Computed values

Sm₂TaC₂N(011̄2) surface in P3̄m1, trigonal by r2SCAN meta-GGA -> surface energy 0.9 J/m2
Ga₁₆AlSn₇O₃₉F(010) surface in Pm, monoclinic by r2SCAN meta-GGA -> surface energy 1.1 J/m2
KTl5In6Se12 in P4/nbm, (100) surface by r2SCAN+rVV10 -> surface energy 0.3 J/m2
Ti₃Al₇(001) surface in P4̄m2, tetragonal by r2SCAN meta-GGA -> surface energy 1.7 J/m2
Zr₂VRe₃(011̄2) surface in R3̄m, rhombohedral by r2SCAN meta-GGA -> surface energy 3.0 J/m2
BaTeSe(112̄) surface in Cc, monoclinic by r2SCAN+rVV10 (remark: may be polar) -> surface energy 0.5 J/m2
Cu(NO₃)₂(203) surface in P4₁2₁2, tetragonal by r2SCAN+U+rVV10 -> surface energy 0.0 J/m2
LaIr₂InN(001) surface in Cmcm, orthorhombic by r2SCAN meta-GGA -> surface energy 1.4 J/m2